First-principles data

compound, system, method, remark, "log10 of the surface reaction rate constant in s⁻¹, starting from the adsorbed state, at 300 °C", "log10 of the surface reaction rate constant in s⁻¹, starting from the adsorbed state, at 400 °C"
β-Si3N4(0001) with 6.0 surface NH2 and 6.0 surface NH species per square nanometre, "reaction N-H* + SiHCl3 → N-SiHCl2* + HCl (first ligand exchange), 1.50 nm² cell", transition-state theory on ωB97M-V//r2SCAN+rVV10 with a CCSD(T) cluster correction, r2SCAN+rVV10 missed its lab check on barriers; a lower path may exist, 7.5, 8.1